Computed values

formula  system  method  remark  result
gaseous NbFCl⁺  triplet, cation of: chlorofluoroniobium  ωB97X-D3(BJ)  -  d(Nb–F) 1.807 Å; d(Nb–Cl) 2.217 Å; Cl-Nb-F bond angle 136 degrees
reaction Ni(tmeda)Cl* → Ni(tmeda)* + Cl* on Si-terminated NiSi2(111)  tmeda: tetramethylethylenediamine  harmonic transition-state theory on RPBE//rev-vdW-DF2  the barrier may be far too high, as the path may not begin at the reactant's lowest pose  log10 of the forward rate constant in s⁻¹ at 200 °C 13.0; log10 of the forward rate constant in s⁻¹ at 300 °C 13.1; log10 of the forward rate constant in s⁻¹ at 400 °C 13.1; log₁₀(k_−1/s⁻¹), reverse step, per site with θ = 1 for each reacting adsorbate, T = 300 °C 8.1
hydroxylated α-Al2O3(0001) with 15.3 bridging OH/nm²  reaction O-H* + Ru(EtCp)2 → O-Ru(EtCp)* + EtCpH (first ligand exchange), 1.37 nm² cell  rev-vdW-DF2//r2SCAN+rVV10  not checked against measurements; includes a rearrangement after desorption  energy needed to release the adsorbed product into the gas phase -0.72 eV
gas-phase reaction AsMe2(OEt) → AsMe2 + OEt  -  PBE0-D3(BJ)  -  As-O internuclear distance to the outgoing ligand in the undissociated reactant 1.807 Å; Wiberg-Mayer bond order to the leaving group (total) 0.80; relaxed force constant of the dissociating bond 324 N/m; QTAIM charge of the leaving ligand in the reactant -0.61 e; vertical bond dissociation energy, electronic energy only 303 kJ/mol